Simulation summary

complex of one arsenic vacancy and 2 fluorine atoms near the interface of Al2O3 on the cation-terminated In0.5Ga0.5As(001) surface, 2.0 Å inside In0.5Ga0.5As from interface 1, the cation-terminated top In0.5Ga0.5As (001) surface capped by Al2O3 by HSE06 (remark: one site in one model; a metastable level; this method missed its lab check) → (0/-1) charge transition level above the VBM of In0.5Ga0.5As 0.36 eV
V_Ga close to the coherent In0.5Ga0.5As/InP(001) heterointerface, In0.5Ga0.5As strained to InP, depth 5.2 Å in In0.5Ga0.5As from interface 1, 4 As nearest neighbours by r2SCAN (remark: one site in one model; a metastable level in HSE06; a broken-symmetry spin state; the same calculation in HSE06 missed its lab check) → (-1/-2) charge transition level above the VBM of In0.5Ga0.5As 0.06 eV